1. Sc2CoGe3 (space group Cm): DFT (r2SCAN) Fermi-level density of states 0.48 per eV per atom
2. monoclinic K<sub>4</sub>In<sub>2</sub>Si<sub>8</sub>O<sub>21</sub> (space group P2<sub>1</sub>/c, monoclinic): r2SCAN shifted to the HSE06 gap refractive index n (λ → ∞) 1.56, electronic contribution to the dielectric constant 2.43, refractive index n (λ = 589 nm) 1.57, optical birefringence (λ → ∞) 0.013, Δn(589 nm) 0.015, Abbe number V<sub>d</sub> 68
3. C6H15Cl3N3P3 (space group P-1): hybrid DFT (HSE06) theoretical band gap 4.18 eV
4. Hg3CdTe4 (space group P-43m): r2SCAN+rVV10 reflectivity at 450 nm 31 %, reflectivity at 550 nm 38 %, reflectivity at 633 nm 41 %, reflectivity at 650 nm 40 %